First-principles data

cubic BaO (100)/tetragonal NaMgAs (101), coincidence cell 2 | r2SCAN+rVV10 | separation work 0.871 J m-2 | shortest interatomic distance across the interface 1.98 Å | interfacial dipole energy -1.57 eV